Simulation summary

crystal  space group  theory  remark  result
monoclinic MnFeO2  Cc  DFT-r2SCAN  -  max. atomic moment 3.82 Bohr magnetons; net magnetization 0.24 T
tetragonal MnNi3Ga  I4mm  DFT-r2SCAN  -  max. atomic moment 3.57 Bohr magnetons; net magnetization 0.96 T; absolute spin polarisation at the Fermi level 27 %; energetic preference for ferromagnetism over the lowest-lying alternative ordering 4 meV per magnetic atom
trigonal Th2Co15Br2  P-3  DFT-r2SCAN  the magnetic order is undecided  max. atomic moment 2.00 Bohr magnetons; net magnetization 0.98 T; absolute spin polarisation at the Fermi level 49 %; energetic preference for ferromagnetism over the lowest-lying alternative ordering 0.0 meV per magnetic atom
tetragonal ScMnAsO  P4/nmm  r2SCAN+rVV10  -  max. atomic moment 3.81 Bohr magnetons; net magnetization 0.00 T; absolute spin polarisation at the Fermi level 0.0 %; energetic preference for ferromagnetism over the lowest-lying alternative ordering -475.4 meV per magnetic atom